monoclinic NbPtS<sub>4</sub> [P2/m, No. 10] | rVV10 (remark: doubtful: the cell and its end members may not have kept one structure) | mixing enthalpy with respect to P-3m1 PtS<sub>2</sub> and P-3m1 NbS<sub>2</sub> 125.4 meV/atom
wurtzite-derived CdGeN<sub>2</sub> | TASK | calculated min. direct gap 2.097 eV
NbRh2Al3, (110) film, about 8 Å thick (on the ordered crystal's own axes), with Ag for the outermost Al | PBEsol | ⟨d<sub>NN</sub>⟩ 2.542 Å | thickness t measured between outermost atomic centres 6.975 Å | d<sub>NN</sub> between a substituted site and the rest of the film 2.636 Å
LaY3Ru4Pb4Si4 [Cm] | HSE06 | cell volume per atom 21.1 Å³ per atom
trigonal CdHg<sub>2</sub>ZnS<sub>4</sub> (11-20) surface [P3m1, No. 156], 4.0-Å-thick slab | HSE06 | ionization potential (IP) 6.36 eV
monoclinic MgCdHg<sub>3</sub>O<sub>5</sub> [Cm, No. 8] | vdW-DF-C09 (remark: doubtful: it includes the strain energy of another functional's geometry) | ΔE<sub>f</sub> -1.34 eV per atom
cubic Mn (001) surface [Pm-3n, No. 223], 11.5-Å-thick slab | PBEsol (remark: doubtful) | average DOS within approximately ±0.2 eV of the Fermi level 1.526 states/eV per atom | spin polarisation near the Fermi level 2.34 % | maximum atom-resolved spin moment 3.395 μB
monoclinic Ga<sub>4</sub>AlAs<sub>2</sub>Sb<sub>3</sub> [Cm, No. 8], selenium-on-antimony substitution (site 3 of 3), 1 of 9 replaced | r²SCAN | ΔE<sub>sub</sub> 0.07 eV